Simulation summary

- atomic I adsorbed on Ni-terminated δ-Ni2Si(100) (axes b < a < c) precovered with 5.7 I per nm², 1.05 nm² surface supercell: rev-vdW-DF2 shortest bond from adsorbate I to surface Ni 2.54 Å, shortest bond from adsorbate I to surface Si 2.78 Å